Computed values

| crystal | symmetry | theory | hole mass in the lightest direction [mₑ] | hole mass in the heaviest direction [mₑ] | distance from the holes' edge to the other spin's [eV] | holes' distance to the next band at their edge [eV] |
|---|---|---|---|---|---|---|
| KY₂CuS₄ | Cmcm, No. 63 | r2SCAN+rVV10 | 0.42 | 5.15 | 0.00 | 0.17 |